Si<sub>3</sub>N<sub>4</sub> (amorphous), one Ar atom, lowest-energy solute site in one amorphous cell, centred 2.28 Å from the nearest atom of the solute-free host, minimum solute–host separation r(Ar–N) = 2.54 Å by rev-vdW-DF2 on r2SCAN+rVV10 geometries (remark: not checked against measurements; a learned potential made the glass) => solution energy (relative to the free gas, negative if bound) 2.39 eV
Si-substituted AlN in the rocksalt structure (cation-site occupancy: 12.5% Si, 4.17% compensating vacancies), σ = 0, single SQS configuration, Al<sub>40</sub>Si<sub>6</sub>N<sub>48</sub> by r2SCAN+rVV10 => mean atomic charge of Al from Bader analysis 2.54 e, mean atomic charge of Si from Bader analysis 3.16 e, mean atomic charge of N from Bader analysis -2.52 e